rhombohedral MgZnScAl$_{3}$O$_{8}$ (R3m, rhombohedral) / DFT-PBE (remark: doubtful: it includes the strain energy of another functional's geometry) / energy of mixing from MgZnAl4O8 and MgZnSc4O8 in the F-43m structure 33.55 meV/atom